DFT results

cubic RhPtNiGa (space group F$\bar{4}$3m), +2.25% biaxial strain parallel to (110), zero out-of-plane strain; LDA; net magnetic moment μ: 0.21 μB/atom
lanthanum chromate(V) (LaCrO4) (space group C2/c); vdW-DF2; net magnetic moment μ: 0.17 μB/atom